{"compound": "Ag2MnCr2S6", "space_group": "C2/m", "method": "HISS", "maximum local spin moment [μB]": 3.592}
{"compound": "InCaN", "system": "thin (100)-oriented layer, about 11 Å thick (on the ordered crystal's own axes), with Hg for the outermost In", "method": "HSE", "density of states N(E) averaged over approximately E_F ± 0.2 eV [states/eV per atom]": 0.245}